| crystal | symmetry | system | theory | remark | result |
|---|---|---|---|---|---|
| near-surface N diffusion into the Al-terminated NiAl(100) slab | - | the most weakly bound atom of an adsorbed layer of 4.5 N atoms/nm² (3 per cell), with the others left on the surface, from its most stable site on the surface to that up to 2.15 Å deep | RPBE + harmonic transition-state theory on rescaled rev-vdW-DF2 geometries and vibrations | not checked against measurements | log₁₀(k/s⁻¹) at 200 °C -7.3; log₁₀(k/s⁻¹) at 300 °C -3.8; log₁₀(k/s⁻¹) at 400 °C -1.3 |
| pristine monoclinic ZrO2(001) | - | etch step CCl4(g) → CCl3 (near the surface, with no covalent bond to it) + Cl (on 2 Zr), where the CCl3 is held as a cation (CCl4 breaking its C-Cl bond), 1.07 nm² cell | r2SCAN+rVV10 | not checked against measurements; the saddle may be that of another motion; the surface is metastable, as it has a lower form | E(TS) − E(adsorbed state) 0.65 eV; transition-state energy vs. reactants at infinite separation 0.01 eV; reverse activation energy 0.10 eV; largest cumulative energy rise between any state and a later one on the reaction pathway 0.65 eV |
| cubic scandium(III) oxide | - | F_O–Zr_Sc pair, charge -2, on the Sc site with 6 O at 2.08 to 2.16 Å, atom: O with 3 Sc at 2.05 to 2.21 Å and 1 Zr at 2.06 Å, 2.1 Å from the defect | r2SCAN ΔSCF | such values missed their lab check | E_B(O 1s) − E_B(O 1s, perfect crystal) -0.31 eV; O 1s initial-state CLS vs. defect-free bulk -0.22 eV; screening contribution to the O 1s binding-energy shift with respect to the pristine crystal -0.09 eV |
| zirconium trialuminide (Al3Zr) | No. 139 | random substitution of zirconium by chlorine, D023 structure, 5.8 per 100 lattice sites, or 23% of the Zr sites, atoms at rest, averaged over directions | r2SCAN + Kubo-Greenwood on PBEsol geometries | many defects may have changed form on relaxing | electrical resistivity in the T → 0 limit 187 micro-ohm cm; residual resistivity per unit defect concentration 32 μΩ cm per % of sites |
| a single Sb adatom at a B step (with a triangular microfacet) of Ti(0001) | - | - | transition-state theory on r2SCAN+rVV10 with PBEsol's prefactor | this method missed its lab check on barriers | hop frequency per pathway along the bottom of the step at 25 °C 4.4e+07 s⁻¹; hop frequency per pathway along the bottom of the step at 100 °C 3.9e+08 s⁻¹; hop frequency per pathway along the bottom of the step at 250 °C 4.7e+09 s⁻¹; hop frequency per pathway along the bottom of the step at 400 °C 1.9e+10 s⁻¹ |
| ruthenium at the coincidence-lattice interface between the (110) face of Mo and the (0001) face of Ti | - | one solute atom per 1.05 nm², matched at 15:14 surface cells, rotated by 0.4°, Ti strained by 1.4% and -0.6% | PBEsol | the same calculation in r2SCAN missed its lab check; an idealized interface, with no sites tried inside the Ti; the partner has distorted; may depend strongly on the coverage; a lower, rearranged form isn't counted | Rice-Wang ΔW_sep per solute, solute retained on the cleaved Ti surface (< 0 embrittling) 1.66 eV |
| F interstitial in an amorphous In-Ga mixed oxide (In:Ga = 1:2 by moles of metal) | - | mean over sites | HISS | a learned potential made the glass; not checked against measurements; a lower hop is often missed; one hop doesn't show how mobile it is | lowest single-hop migration barrier of F, charge -1 1.16 eV |
| the reaction Ni(CH2CHCH2)2(g) + 4 SiH4(g) → NiSi2(s) + 2 SiH3CH2CHCH2(g) + 5 H2(g) | - | - | ωB97M-V with measured sublimation enthalpies and rev-vdW-DF2's formation energy of the solid | this method missed its lab check | ΔH_r at 298 K -3.33 eV |